optB88-vdW//rev-vdW-DF2 gives Ni(CO)4(ads) on (Ni,Si)-terminated NiSi(111) with Cl preadsorbed at 5.2 nm⁻² (simulation cell of 1.16 nm² in the surface plane) (remark: the same calculation in rev-vdW-DF2 missed its lab check on clean surfaces; an adsorbed state may be short-lived) an adsorption energy E_ads (negative = bound) of -0.52 eV.